At the r2SCAN+rVV10 level, the band of the Si-H stretch of SiH2 bonded to N and O (the higher in wavenumber of 2 such; one mode per cell) at the reacting site before the step O-H* + O-SiH2(NEt2)* → (O)2SiH2* + HNEt2 (earlier: SiH2(NEt2)2 binds at O-H and loses NEt2 as HNEt2) on amorphous InGaZnO4 surface with 6.9 OH groups per nm² (cell area 1.2 nm²) (remark: not checked against measurements; one small patch, and a learned potential made the glass) shows an infrared band strength per cell for out-of-plane polarisation of 0.9 km/mol.
According to rev-vdW-DF2, the band of the O-H stretch of weakly hydrogen-bonded OH bonded to La and Si (mixed with the O-H stretch of weakly hydrogen-bonded OH bonded to Si; one mode per cell) at the reacting site after the step La-O-H* + Hf(NMe2)4 → La-O-Hf(NMe2)3* + HNMe2 (earlier: LaCp3 binds at O-H and loses Cp as CpH, then H2O replaces the grafted group's Cp with OH, releasing CpH (twice)) on α-cristobalite SiO2(101) with 4.9 single silanols per nm² (1.6 nm² cell) (remark: not checked against measurements; other bonds also changed, which the equation doesn't show; the product may have lower forms) has an infrared band strength per cell for out-of-plane polarisation of 0.8 km/mol.
At the rev-vdW-DF2 level, the band of the Mo-O stretch of O bonded to C and three Mo (the higher in wavenumber of 2 such; one mode per cell) at the reacting site before the step OMe* + H* → MeOH (earlier: MeOH dissociates at a bond to H) on bare Mo(110) (1.1 nm² cell) (remark: not checked against measurements) shows an infrared band strength per cell for out-of-plane polarisation of 0.0 km/mol.
At the GGA-PBEsol level, the band of the symmetric N-H stretch of weakly hydrogen-bonded NH2 bonded to Ga (4 modes per cell) at the reacting site before the step N-H* + HfCl4 → N-HfCl3* + HCl on GaN(10-10) fully covered with Ga–NH2 and N–H groups (one adsorbate per top-layer Ga or N) (cell area 1.0 nm²) (remark: not checked against measurements; rough, from few k-points) shows an IR intensity per cell summed over both in-plane directions of 710 km/mol.
At the rev-vdW-DF2 level, the band of the symmetric Ge-H stretch of GeH3 bonded to Si (2 modes per cell) at the reacting site after the step Ge2H6(g) → GeH3* + GeH3* (at two neighbouring top atoms (bare Si and bare Si)) on otherwise H-terminated Si(111) (cell area 1.2 nm²) (remark: not checked against measurements; the product may have lower forms) shows an infrared band strength per cell for out-of-plane polarisation of 50 km/mol.
At the GGA-PBEsol level, the band of the bend of GeH bonded to three Ge (10 modes per cell) at the reacting site before the step Ge-H* + Hf(NMe2)4 → Ge-Hf(NMe2)3* + HNMe2 on Ge(111):H with one H on every atop site (cell area 1.2 nm²) (remark: not checked against measurements) shows an infrared band strength per cell for out-of-plane polarisation of 0.0 km/mol.
According to GGA-PBEsol, the band of the Si-N stretch of NH2 bonded to Si (mixed with the bend of NH bonded to two Si; motion of the slab's own bonds; 2 modes per cell) at the reacting site after the step N-HfCl3* + NH3 → N-HfCl2(NH2)* + HCl (earlier: HfCl4 binds at N-H and loses Cl as HCl) on (0001) face of beta-Si3N4 carrying 6.0 NH2 sites and 6.0 NH sites per nm² (cell area 1.5 nm²) (remark: not checked against measurements; the product may have lower forms; rough, from few k-points) has an IR intensity per cell summed over both in-plane directions of 270 km/mol.
At the r2SCAN+rVV10 level, the band of the O-H stretch of weakly hydrogen-bonded OH bonded to Al (3 modes per cell) at the reacting site before the step O-H* + SiMe3(NMe2) → O-SiMe3* + HNMe2 on AlN(10-10) fully covered with Al–OH and N–H groups (one adsorbate per top-layer Al or N) (cell area 0.9 nm²) (remark: not checked against measurements) shows an infrared band strength per cell for out-of-plane polarisation of 42 km/mol.
According to rev-vdW-DF2, the band of the C-H stretch of CH3 bonded to Ru and Si (the higher in wavenumber of 2 such; 2 modes per cell) at the reacting site after the step SiHMe3 → SiMe3* + H* on bare Ru(0001) (1.0 nm² cell) (remark: not checked against measurements; the product may have lower forms) has an infrared band strength per cell for out-of-plane polarisation of 6.4 km/mol.
At the GGA-PBEsol level, the band of the O-H stretch of hydrogen-bonded OH bonded to three Hf (one mode per cell) at the reacting site after the step O-H* + O-MoO2Cl* → (O)2MoO2* + HCl (earlier: MoO2Cl2 binds at O-H and loses Cl as HCl) on hydroxylated m-HfO2(-111) surface (OH coverage: 2.3 nm⁻² terminal, 2.3 nm⁻² bridging) (cell area 1.3 nm²) (remark: not checked against measurements; other bonds also changed, which the equation doesn't show; the product may have lower forms) shows an infrared band strength per cell for out-of-plane polarisation of 52 km/mol.